Zr4ZnGa (space group I422, No. 97) by r2SCAN => a 6.927 Å, cell length c 5.034 Å
Pd3NiZn2 (space group Cmmm, No. 65) by PBEsol => minimum optical phonon frequency ω_min at the Γ point (imaginary modes negative) 39.42 cm-1
Ca2Cu3Ga(10-10) surface (space group P6_3/mmc, No. 194), slab thickness = 9.2 Å by r²SCAN+D3(BJ) (remark: doubtful: it includes the strain energy of another functional's geometry) => E_surf 1.05 J/m²
HfTiZnGa(100) surface (space group I-4m2, No. 119), slab thickness = 8.2 Å by LDA => E_vac − EF 4.20 eV
Ta3NbW2Ru2 (space group Pmm2, No. 25) by HSE06 (remark: doubtful: the average over energy may be far from the value at the Fermi level itself, and can even change the other way) => electronic DOS in a window of about ±0.4 eV centered on the Fermi energy 0.301 states/eV per atom
Si7C2Ge5 (space group C2, No. 5), neutral C on the Ge site (CGe) (site 3 of 3), 56-atom supercell by HSE06 => average outward displacement of the defect's nearest neighbors -0.353 Å, greatest distance moved by any host atom 0.356 Å
Ca2MgZnBi4 (space group C2, No. 5) by r2SCAN => a 6.362 Å, b-axis lattice constant 6.362 Å, cell length c 11.82 Å
Ta5Co (space group Cmmm), (100) surface, 9.1 Å film by HSE12 => calculated bandgap energy 0.00 eV
calcium diselenite (space group C2/c, No. 15), neutral interstitial Cu (Cu_i), 32-atom supercell by r2SCAN (remark: doubtful: differences from other cells or methods may come from unequal k-meshes, smearings or other settings) => largest atomic spin magnetic moment 0.180 Bohr magnetons
SrAgAl2Si(100) surface (space group Imm2, No. 44), slab thickness = 4.2 Å by LDA => electronic DOS in a window of about ±0.2 eV centered on the Fermi energy 0.469 states/eV per atom
Ti3Pd (space group Pm-3n, No. 223), Pt incorporated on the Pd sublattice (PtPd), substitution level 1/8 by PET-MAD-S 1.6 (machine-learned potential) => energy of substitution -1.35 eV
Ba3La3AsP2Se3 (space group Cm, No. 8) by B3PW91 => calculated bandgap energy 1.85 eV
Ti3CN2 (space group Cmcm) by HSE06 (remark: doubtful: it includes the strain energy of another functional's geometry) => enthalpy of formation -1.61 eV/atom
Mg2GeSiO6 (space group P21/c), (010) surface, 7.6 Å film by HSE06 => calculated Eg^dir 4.539 eV
ScTiCo4Ga6 (space group Amm2) by WC => calculated bandgap energy 0.00 eV
rubidium tetrachlorochromate(II) (space group I4/mmm, No. 139), (001) slab, slab thickness = 7.9 Å by vdW-DF-cx => magnetic moment per atom 0.57 μB/atom